Simulation summary

Boltzmann equation in PET-MAD, on a structure that the potential relaxed and DFT didn't gives the silver zinc indium sulfide AgZn₂InS₄ [I4̄, tetragonal] (temperature: 300, grain: 20) a share of the lattice thermal conductivity that is tunnelling between modes at 300 K by the Boltzmann equation in a learned potential of 3.78 %, a share of the heat-carrying phonons' scattering that is by four-phonon collisions at 300 K by the Boltzmann equation in a learned potential of 23.2 %, a free path beyond which half of the heat is carried at 300 K by the Boltzmann equation in a learned potential of 40.2 nm, a lattice thermal conductivity along a at 300 K by the Boltzmann equation in a learned potential of 2.85 W/(m K), a lattice thermal conductivity along b at 300 K by the Boltzmann equation in a learned potential of 2.85 W/(m K) and a lattice thermal conductivity along c at 300 K by the Boltzmann equation in a learned potential of 2.16 W/(m K). r²SCAN predicts that LiNbO3-type ZnTiO3 [R3c] has a density of 5.22 g/cm³, an energy above competing phases of 35 meV/atom and a cohesive energy of 5.56 eV/atom. In the lab, ZnTiO3 (R-3) shows a density of 5.16 g/cm³. derived from displacements and Berry phases for the dielectric response (r2SCAN+U) gives MgMnGe2O6 [R3] a lowest polar vibration of 175 cm⁻¹. derived from AMSET without the carriers' screening of phonons (r2SCAN's bands fitted to HSE06's, with spin-orbit coupling), and from the phonons' Boltzmann equation (r2SCAN) gives the rubidium copper tantalum sulfide RbCu₂TaS₄ [Ama2, orthorhombic] a peak figure of merit with electrons at 600 K for the lattice scaled from 300 K of 0.344. HSE06, with r2SCAN's spin-orbit correction predicts that CsMg4Sb2P [P4/mmm] (wavelength: 355, thickness: 2000, diameter: 80, bias: 5, gap: HSE06, bands: semilocal, electron mobility: 200) (remark: with an input set by hand) has a theoretical band gap in the photodiode of 1.19 eV. r²SCAN predicts that NaAgGa₆ intermetallic [P4/mmm, tetragonal] has a magnetic moment of 0.00 μB per atom. r2SCAN+U gives the zinc nickel oxide ZnNi₉O₁₀ [P1̄, triclinic] a density of 6.80 g/cm³ and an energy above competing phases of 13 meV/atom. Boltzmann equation in r2SCAN gives the aluminum tantalum oxide AlTa₂O₆ [Cmmm, orthorhombic] (temperature: 300) a mean lattice thermal conductivity at 300 K by the Boltzmann equation in r2SCAN of 10.97 W/(m K), a lattice thermal conductivity in its worst direction at 300 K by the Boltzmann equation in r2SCAN of 10.13 W/(m K), a ratio of the best direction's lattice thermal conductivity to the worst's at 300 K by the Boltzmann equation in r2SCAN of 1.16, a mean width of the phonons, as a share of their frequency, in r2SCAN at 300 K of 1.9 % and a share of the lattice thermal conductivity that is tunnelling between modes at 300 K by the Boltzmann equation in r2SCAN of 4.15 %. r²SCAN predicts that Ca₃Nb₄O₁₂F₂ [R3̄m, rhombohedral] has a magnetic moment of 0.00 μB per atom. r²SCAN gives Mg2TeO5 [C2/c] a magnetic moment of 0.00 μB per atom. r2SCAN+rVV10 predicts that the bismuth scandium oxide Bi₃ScO₆ [R3̄, rhombohedral] has a volume of 15.8 Å³ per atom. r²SCAN predicts that the calcium cadmium antimonide Ca₂CdSb₂ [Pnma, orthorhombic] has an electronic permittivity by r2SCAN of 11.54. r2SCAN+rVV10 gives Cu₂BeSiTe₄ [I4̄, tetragonal] a density of 5.67 g/cm³, an energy above competing phases of 6 meV/atom and a cohesive energy of 3.57 eV/atom. HSE predicts that the silver cadmium aluminum telluride AgCd₂AlTe₄ [I4̄2m, tetragonal] has a volume of 33.0 Å³ per atom. r²SCAN gives the tantalum vanadium boride TaVB₄ [P6/mmm, hexagonal] a magnetic moment of 0.00 μB per atom. HSE gives InGaAsP [R3m, rhombohedral] a theoretical band gap of 0.66 eV.